First-principles data

When a Cl atom (in Cl3Zr; bonded to Zr) of reacted ZrCl4 (split into Cl3Zr (on In and O) and Cl (on In)) on C-type (bixbyite) In2O3(111) without adsorbates (surface coverage 0.56 nm⁻²) is calculated with PBEsol ΔSCF on r2SCAN+rVV10 geometries (remark: its lab check passed, but had no case like this; other products may be lower), the Cl 2p3/2 binding energy (referenced to the vacuum level of the adsorbate-free surface, calibrated to one measured line) is 203.69 eV.

When N on O's site next to Si on Zr's site in monoclinic ZrO2 (P21/c) (in its lowest form at each charge) is calculated with HSE06 hybrid DFT (remark: its two charges lie on unlike sites or axes; not checked against measurements), the transition level ε(2+/1-) measured from the VBM is 2.28 eV, the rate of change with pressure of E_T − E_V for the (+2/-1) level is -1 meV/GPa and the d[E_C − ε(+2/-1)]/dP is -3 meV/GPa.

We ran HSE06 on r2SCAN geometries on Be-substituted SiGe (F-43m, 3.12% Be occupancy on the Ge site, 7.3×10²⁰ cm⁻³) (atomically ordered alloy, neutral dopants on a regular lattice, r2SCAN cell of the dopant-free crystal, SOC off) (remark: not checked against measurements) and found that its Fermi velocity relative to that of the undoped band, corrected for supercell zone folding is 1, its spectral weight of the band crossing E_F after unfolding is 86 %, its Be-derived fraction of the band at the Fermi level E_F is 4.7 % and its replaced-atom character of the undoped band at the Fermi surface is 1.9 %.

When one H atom on free-standing monolayer 1H-WS2 with two S vacancies, one in each face and as close as they can be (at the transition state for passing through) is calculated with r2SCAN+rVV10, the guest–midplane distance is 0.00 Å, the Bader net charge Q_H is -0.69 e, the PAW-sphere magnetic moment of H is 0.00 μ_B, the minimum H(guest)–W(sheet) distance is 1.78 Å, the maximal single-atom displacement in the host sheet is 0.22 Å and the energy penalty for distortion of the host sheet is 0.60 eV.

When NH3* → NH2* + H* on Ir(111) precovered with 2.9 PF3/nm² (slab area 1.03 × 10⁻¹⁴ cm² per cell) is calculated with r2SCAN+rVV10//rev-vdW-DF2 (remark: the same calculation in rev-vdW-DF2 missed its lab check on clean surfaces' barriers), the E_a from the adsorbed reactant is 1.43 eV, the reverse activation energy relative to the separately adsorbed products is 1.08 eV and the ΔE_a,app (covered − clean), with gas-phase reference states is 0.03 eV.

We ran r2SCAN meta-GGA on N-doped Pca2₁ ZrO2 with N substituting on 3.12% of the anion sublattice and compensating O vacancies on 1.56% of O sites (in its most stable orientation for a coherent match to the (001) plane of the polar polymorph under 0% biaxial strain, Zr32O61N2 supercell) (remark: not checked against measurements) and found that its energy relative to the polar orthorhombic Pca2_1 film is 0.0 meV per formula unit.

We ran r2SCAN on HSE06 geometries on the Fe_Ga–Ge_Ga complex in monoclinic gallia (charge 0, spin 2, on the Ga site with 4 O at a mean 1.84 Å and the Ga site with 6 O at a mean 2.00 Å, about C1 symmetry, nucleus: O with 2 Ga at 1.81 Å and 1 Fe at 2.00 Å, 2.0 Å from the atom with the most spin) and found that its C_Q(¹⁷O) is 5.73 MHz and its spin density integrated over the atom's Voronoi cell is 0.072 electrons.

When a parallel bilayer of CdCl2 on ZrSe2 in AbC BcA stacking (sites lettered from the bottom, anions in capitals, strained to a common lattice) is calculated with rev-vdW-DF2 with spin-orbit coupling (remark: not checked against measurements), the E_v(Γ) vs. top-surface vacuum level is -5.611 eV, the layer 1 character of the valence-band maximum (bottom layer = 1) is 100 %, the layer 2 character of the valence-band maximum (bottom layer = 1) is 0.00 %, the conduction band minimum at M relative to the top vacuum level is -5.293 eV, the CBM weight on layer 1 from the bottom is 100 % and the CBM weight on layer 2 from the bottom is 0.00 %.